First-principles data

## cubic Y2O3 in Ia-3, vacancy of Y, on the Y site with 6 O neighbours at a mean 2.28 Å, net spin 1 μB at charge -2 and 0 μB at charge -3
HSE06 results
remark: one charge is never the lowest (negative U); the carrier changes its orbital on the way; the host also self-traps holes; from an extrapolated curve; such barriers missed their lab check, and real ones can be far lower
classical capture barrier from the configuration-coordinate curves (hole capture at charge -3): 0.06 eV

## monoclinic HfO2, H interstitial next to a vacant Hf site, total magnetic moment 1 μB for q = -2 and 0 μB for q = -3
HISS results
remark: one charge is never the lowest (negative U); the host also self-traps holes; from an extrapolated curve; such barriers missed their lab check, and real ones can be far lower
classical capture barrier from the configuration-coordinate curves (hole capture at charge -3): 0.10 eV

## aluminum nitride (AlN), vacant N site next to a substitutional Ge impurity at the Al site, total magnetic moment 0 μB for q = +2 and 1 μB for q = +1
HSE06 results
remark: from an extrapolated curve; such barriers missed their lab check, and real ones can be far lower
classical capture barrier from the configuration-coordinate curves (electron capture at charge +2): 0.72 eV

## wurtzite GaN in P63mc, F on N's site next to Sc on Ga's site, net spin 0 μB at charge +2 and 1 μB at charge +1
DD-r2SCAN results
remark: one charge is never the lowest (negative U); one vibration describes it poorly; from an extrapolated curve; such barriers missed their lab check, and real ones can be far lower
classical capture barrier from the configuration-coordinate curves (electron capture at charge +2): 0.10 eV
Marcus capture barrier (electron capture at charge +2): 0.09 eV
Marcus capture barrier (hole capture at charge +1): 0.33 eV

## monoclinic ZrO2 in P21/c, No. 14, substitutional Au impurity at the Zr site, total magnetic moment 0 μB for q = +1 and 1 μB for q = 0
HSE06 results
remark: one charge is never the lowest (negative U); the carrier changes its orbital on the way; one vibration describes it poorly; the host also self-traps holes; such barriers missed their lab check, and real ones can be far lower
classical capture barrier from the configuration-coordinate curves (hole capture at charge 0): 0.29 eV

## hexagonal La2O3 in P-3m1, No. 164, substitutional N impurity at the O site, M_tot = 1 μ_B at q = +6, M_tot = 0 μ_B at q = +5, metastable state at q = +5
DD-r2SCAN results
remark: it has rearranged away from the named sites; one charge is never the lowest (negative U); an unsure charge correction; from an extrapolated curve; such barriers missed their lab check, and real ones can be far lower
classical capture barrier from the configuration-coordinate curves (electron capture at charge +6): 2.46 eV
Marcus capture barrier (electron capture at charge +6): 1.88 eV

## antiferrodistortive SrTiO3, substitutional Pd impurity at the Ti site, total magnetic moment 1 μB for q = -1 and 2 μB for q = -2
HSE06 results
remark: the carrier changes its orbital on the way; depends on the cell's size; may include a distortion of the host itself; such barriers missed their lab check, and real ones can be far lower
classical capture barrier from the configuration-coordinate curves (electron capture at charge -1): 0.00 eV
Marcus capture barrier (electron capture at charge -1): 0.00 eV
Marcus capture barrier (hole capture at charge -2): 0.23 eV

## monoclinic Ga2O3, native O interstitial, M_tot = 1 μ_B at q = -1, M_tot = 0 μ_B at q = -2, metastable state at q = -2
r²SCAN results
remark: one charge is never the lowest (negative U); a lower electronic state was found; the carrier changes its orbital on the way; such barriers missed their lab check, and real ones can be far lower
classical capture barrier from the configuration-coordinate curves (electron capture at charge -1): 0.22 eV
Marcus capture barrier (electron capture at charge -1): 0.14 eV